formula, symmetry, system, functional, remark, result, lab value
MnNi2Cl6, -, sheet, vdW-DF2, -, ΔHf -1.12 eV per atom, -
cubic AuInFe₄Se₈ (gold indium iron selenide), F4̄3m, -, r2SCAN, -, theoretical band-gap energy 0.00 eV, -
rhombohedral ordered Na₀.₅Li₀.₅Cl₀.₅Br₀.₅, R3m, -, PBE, doubtful, direction-averaged hole mass mh (harmonic mean) 1.047 mₑ, -
ZrMoO5, Pm, +2% biaxial strain in the (010) plane, LDA, doubtful, conduction-band effective mass 0.66 mₑ, -
Pb3Cd2Se5, C2/m, -1% biaxial strain in the (001) plane, r2SCAN, -, cell length a 13.06 angstrom; b lattice parameter 6.005 angstrom; unit-cell edge length c 9.400 angstrom; mass density 7.752 g/cm^3; average nearest-neighbor distance 2.853 angstrom; shortest Cd–neighbor distance in the first coordination shell 2.760 angstrom, -
rhombohedral TiBiFe₂O₆ (titanium bismuth iron oxide), R3, +1.5% biaxial strain in the (0001) plane, PBE, -, total magnetic moment per atom 0.01 μB/atom, -
rhombohedral LiHTaNbO₆, R3, -, PBEsol, -, mass density 6.549 g/cm^3; average nearest-neighbor distance 1.755 angstrom; cell length a 4.850 angstrom; unit-cell edge length c 14.11 angstrom; average nearest-neighbor distance at the 6-coordinate H site 2.166 angstrom, -
cubic titanium orthosilicate (TiSiO₄), F4̄3m, -, r2SCAN, without LO-TO splitting, highest optical phonon frequency at Γ 1094 1/cm, -
CsCl-type RuGa, -, -, PBE, -, DOS near EF (about ±0.2 eV) 0.918 states/eV per atom; ⟨vF⟩ 4.712 10⁵ m/s; direction-averaged Drude plasma frequency 7.306 eV; orientation-averaged ρλ product 5.823 10⁻¹⁶ Ω m², -
GeTe, F-43m, -, r2SCAN, doubtful: it includes the strain energy of another functional's geometry, E − E_rocksalt 282.2 meV/atom, -
rhombohedral SiTiN₂, R3̄m, at 15 GPa, WC, -, theoretical band-gap energy 0.00 eV, -
wurtzite AlP, P63mc, -, GFN1-xTB (tight binding), -, elastic stiffness c44 30.60 GPa; Poisson's ratio from the Hill-averaged bulk and shear moduli 0.272; empirical Vickers hardness estimate 5.583 GPa; longitudinal wave speed cL in a polycrystal 7.267 km s⁻¹; polycrystalline transverse sound velocity 4.065 km s⁻¹; θD from elastic constants 484.4 K, "AlP (F-43m): Debye temperature = 687 K (300 K); AlP (zincblende, F-43m): Knoop hardness = 500 kgf/mm², or 4.9 GPa (300 K)"